Computed values

beta-silver gallium oxide, S_O (3-fold site), 1 in every 16 substituted | HISS | calculated widest gap in the density of states around EF: 2.196 eV | calculated HOMO-LUMO gap: 2.196 eV [experiment: undoped AgGaO2 (β, cristobalite structure, Pna21): band gap = 2.18 eV]